Simulation summary

Task: estimate the DFT-LDA result for Ba2Pt4AsP [F222].
Answer: average DOS within approximately ±0.4 eV of the Fermi level 0.406 states/eV per atom

Q: What does DFT-LDA give for a neutral Mg-on-Al antisite in MgLa2Al [P4/mmm] (32-atom cell)?
A: The average DOS within approximately ±0.4 eV of the Fermi level is 0.851 states/eV per atom.

Q: What does HSE12 give for a P atom occupying an As lattice site (3-fold site) in rhombohedral Te₃As₄ [#166] (1 in 16) (remark: doubtful)?
A: The average DOS within approximately ±0.4 eV of the Fermi level is 0.161 states/eV per atom.

Q: What does DFT (PBEsol) give for neutral Y on the Pd site (3-fold site) in trigonal Y₂Pd₆P₃ (yttrium palladium phosphide) [#157] (33-atom cell)?
A: The average DOS within approximately ±0.4 eV of the Fermi level is 0.436 states/eV per atom.

Q: What does DFT (PBEsol) give for a Ta atom occupying a Zr lattice site (site 1 of 2) in rhombohedral Zr₂WTi₂C₅ (zirconium tungsten titanium carbide) [#160] (1 in 8)?
A: The average DOS within approximately ±0.4 eV of the Fermi level is 0.273 states/eV per atom.

Q: What does r2SCAN meta-GGA give for a neutral Au vacancy in RhAuCu4 [F-43m] (24-atom cell)?
A: The average DOS within approximately ±0.4 eV of the Fermi level is 0.449 states/eV per atom.

Q: What does DFT (PBEsol) give for a P atom occupying a Te lattice site (site 2 of 3) in a sheet of Hf₂TaS₃Te₃ (1 in 9)?
A: The average DOS within approximately ±0.4 eV of the Fermi level is 0.350 states/eV per atom.

Q: What does BEEF-vdW give for a neutral Ag vacancy (site 1 of 2) in tetragonal intermetallic CrAu₁₂Ag₃ [#123] (32-atom cell)?
A: The average DOS within approximately ±0.4 eV of the Fermi level is 0.347 states/eV per atom, the spin polarization near EF is 8.26 %, the total magnetic moment per cell is 8.733 μ_B and the maximum site-projected spin moment is 3.740 μ_B.

Q: What does DFT (PBEsol) give for an In atom occupying a Mo lattice site in trigonal NbMoSi₂C₄ [#156] (1 in 4) (remark: doubtful: the average over energy may be far from the value at the Fermi level itself, and can even change the other way)?
A: The average DOS within approximately ±0.4 eV of the Fermi level is 0.428 states/eV per atom.

Task: estimate the HISS result for an Al atom occupying a Zn lattice site in rhombohedral intermetallic Mg₅Zn [#155] (1 in 8).
Answer: average DOS within approximately ±0.4 eV of the Fermi level 0.286 states/eV per atom

Task: estimate the r2SCAN meta-GGA result for a Ga atom occupying a Ge lattice site (next to 1 Ge and 3 Sn) in monoclinic Sn₂Ge₃C [#8] (1 in 18).
Answer: average DOS within approximately ±0.4 eV of the Fermi level 0.089 states/eV per atom

Q: What does r2SCAN meta-GGA give for Ti substituting for Zr in ZrCoSi [Pnma] (1 in 8)?
A: The average DOS within approximately ±0.4 eV of the Fermi level is 0.661 states/eV per atom.

Q: What does DFT-LDA give for neutral Co on the Ge site in orthorhombic Zr₃Co₄Ge₂Si₂ [#71] (33-atom cell)?
A: The average DOS within approximately ±0.4 eV of the Fermi level is 0.808 states/eV per atom.

Task: estimate the r2SCAN+SOC result for a Pb atom occupying a Ti lattice site in rhombohedral intermetallic Ti₃Ni₄ [#148] (1 in 12) (remark: doubtful: the cells may differ in a second way, such as a distortion that only some of them made, so their differences needn't come from the stated change).
Answer: average DOS within approximately ±0.4 eV of the Fermi level 0.678 states/eV per atom

Task: estimate the HISS result for rhombohedral intermetallic YScPd₄Sn₂ [#166].
Answer: average DOS within approximately ±0.4 eV of the Fermi level 0.344 states/eV per atom

Task: estimate the DFT (PBEsol) result for rhombohedral Au₉In₃BiSb₂ (gold indium bismuth antimonide) [#146].
Answer: average DOS within approximately ±0.4 eV of the Fermi level 0.339 states/eV per atom

Task: estimate the HISS result for a neutral Ge vacancy (next to 3 Si and 1 Sn) in SnSi2Ge3 [P21] (24-atom cell).
Answer: average DOS within approximately ±0.4 eV of the Fermi level 0.136 states/eV per atom

Task: estimate the DFT (PBEsol) result for a neutral Zn vacancy in tetragonal intermetallic Ca₄ZnAl [#123] (24-atom cell).
Answer: average DOS within approximately ±0.4 eV of the Fermi level 0.823 states/eV per atom

Q: What does r2SCAN meta-GGA give for a Pd atom occupying a Pt lattice site (4-fold site) in orthorhombic Sr₂MnPt₃Si₄ (strontium manganese platinum silicide) [#21] (1 in 9)?
A: The average DOS within approximately ±0.4 eV of the Fermi level is 0.426 states/eV per atom, the spin polarization near EF is 1.95 %, the total magnetic moment per cell is 10.26 μ_B and the maximum site-projected spin moment is 3.701 μ_B.

Task: estimate the DFT-LDA result for hexagonal intermetallic CaZn₂Ga₃ [#191].
Answer: average DOS within approximately ±0.4 eV of the Fermi level 0.335 states/eV per atom

Q: What does DFT (PBEsol) give for a neutral Ga vacancy (next to 1 Au, 6 Ga and 7 Ru) in orthorhombic intermetallic Ru₅AuGa₆ [#71] (24-atom cell)?
A: The average DOS within approximately ±0.4 eV of the Fermi level is 0.793 states/eV per atom.

Q: What does HSE06 hybrid DFT give for a neutral Ag vacancy (site 4 of 7) in orthorhombic intermetallic AuAg₁₂Sn₃ [#38] (32-atom cell)?
A: The average DOS within approximately ±0.4 eV of the Fermi level is 0.256 states/eV per atom.

Task: estimate the r2SCAN meta-GGA result for a S atom occupying a P lattice site in tetragonal Zr₄CuP (zirconium copper phosphide) [#124] (1 in 4).
Answer: average DOS within approximately ±0.4 eV of the Fermi level 0.810 states/eV per atom

Task: estimate the DFT (PBEsol) result for neutral Ga on the Mg site (13-fold site) in tetragonal intermetallic Mg₄GaSn₃ [#123] (32-atom cell) (remark: doubtful).
Answer: average DOS within approximately ±0.4 eV of the Fermi level 0.439 states/eV per atom